{"compound": "CuCl2", "space_group": "Pbca", "method": "DFT-r2SCAN", "remark": "the magnetic order is undecided", "magnetic moment per atom [Bohr magnetons per atom]": 0.0}
{"compound": "PtAlSi", "space_group": "Pnma", "method": "DFT-r2SCAN", "magnetic moment per atom [Bohr magnetons per atom]": 0.0}
{"compound": "CaAlSiH", "space_group": "P3m1", "method": "r2SCAN+rVV10", "energy above the lowest-energy combination of other phases [meV atom⁻¹]": 4}
{"compound": "MoOCl4", "space_group": "I4", "system": "no spin", "method": "r2SCAN+U+rVV10", "mean atomic volume [A^3/atom]": 23}